Simulation summary

Calculations on Y$_2$Bi$_{12}$O$_{14}$(TeO$_3$)$_4$TeSe$_2$ in Fmm2 with r2SCAN+rVV10 yield a shear modulus of 32 GPa and a Young's modulus of 82 GPa. Calculations on CsTaB$_2$O$_6$ in Pmn2$_1$ with r2SCAN+rVV10 yield a shear modulus of 29 GPa and a Young's modulus of 76 GPa. With r2SCAN+rVV10, we obtain for Mg2Sb3(BF4)4F9 in P3 a shear modulus of 9 GPa and a Young's modulus of 25 GPa. Calculations on Hf$_2$Co$_3$InSn in R3m with r²SCAN yield a shear modulus of 83 GPa and a Young's modulus of 205 GPa.